Calculated properties

- pyrite-type CdSe2 in Pa-3: HSEsol magnetic moment 0.0 μB per atom
- Sc2Te3 in No. 12: r²SCAN+rVV10 magnetic moment 0.0 μB per atom
- ordered In0.5Al0.5N in No. 33: r²SCAN magnetic moment 0.0 μB per atom
- Ti3O in No. 163: r²SCAN magnetic moment 0.0 μB per atom